Computed values

When BaTa2Se3S3 (space group Cm) is calculated with rSCAN (remark: doubtful: it includes the strain energy of another functional's geometry), the energy of mixing from BaTa2S6 and BaTa2Se6 in the C2/m structure is -11.86 meV/atom.